monoclinic FePO4 (iron(III) phosphate) (space group Pc) was studied in r2SCAN+U, where its electrons per atom (filled shells, Fe 3d) equals 5.7, its band centre from the valence band top (filled shells, Fe 3d) equals -5.16 eV, its electrons per atom (filled shells, P 3p) equals 1.0, its band centre from the valence band top (filled shells, P 3p) equals -4.92 eV, its electrons per atom (filled shells, O 2p) equals 5.1 and its band centre from the valence band top (filled shells, O 2p) equals -2.68 eV. Within r2SCAN+rVV10, monoclinic C2H11N9O8 (space group Cc) is found to have an electrons per atom (filled shells, N 2p) of 3.2 and a band centre from the valence band top (filled shells, N 2p) of -5.61 eV. triclinic Pb7Fe7F34 (space group P-1) was studied in r2SCAN+U, where its mean Bader charge (Pb) equals 1.67 e, its mean Bader charge (Fe) equals 2.06 e and its mean Bader charge (F) equals -0.77 e. Na2CeYS4 (space group P2/m) was studied in DFT-HSE06, where its calculated band gap equals 2.79 eV. monoclinic Tl3Sc2UTe6 (space group C2/m) was studied in r2SCAN+rVV10 shifted to the HSE06 gap, where its refractive index at long wavelengths equals 3.37, its electronic permittivity equals 11.4, its refractive index at 589 nm equals 3.76, its birefringence at long wavelengths equals 0.159, its birefringence at 589 nm equals 0.363 and its onset of direct absorption at 1 per μm equals 0.88 eV. YIr5Si2 (space group Immm) was studied in DFT-r2SCAN, where its energy of formation equals -0.74 eV/atom. tetragonal Fr2CuMnCl6 (space group I4/mmm) was studied in r2SCAN+U+rVV10, where its volume equals 26.5 Å³/atom. orthorhombic Y3Mg11 (space group Immm) was studied in DFT-r2SCAN, where its volume equals 25.4 Å³/atom. BaY4Al5 (space group P4/mmm) was studied in DFT-r2SCAN, where its shear modulus equals 29.5 GPa, its Young's modulus equals 74.7 GPa, its Poisson ratio equals 0.27, its density equals 4.10 g/cm³, its hydrostatic bulk modulus equals 53.4 GPa and its universal anisotropy index equals 4.4. Within r2SCAN+rVV10, orthorhombic CsEuSiS4 (space group P212121) is found to have a magnetisation of 0.36 T. Within DFT-r2SCAN, Cs2HfMo3O12 (space group C2/c) is found to have an electron mass (along c) of 0.91 m_e and an electron mass (along b) of 5.4 m_e. Within DFT-r2SCAN, hexagonal TaAl5 (space group P6322) is found to have a calculated band gap with spin-orbit coupling of 0.00 eV.